Calculated properties

Calculations on dissociation of adsorbed C₂H₂ into 2 adsorbed CH on the Si-terminated tetragonal WSi₂(112) surface with harmonic transition-state theory on r²SCAN+rVV10//rev-vdW-DF2 (remark: the same calculation in rev-vdW-DF2 missed its lab check on barriers; the surface itself rearranges) yield a lg(k_fwd/s⁻¹) at 200 °C of 2.5, a lg(k_fwd/s⁻¹) at 300 °C of 4.4, a lg(k_fwd/s⁻¹) at 400 °C of 5.7, a 300 °C reverse rate constant per site at unit coverages, log10(k/s⁻¹) of -2.5 and a common logarithm of the reaction probability per molecule striking the surface from the gas at 300 °C of 0.0.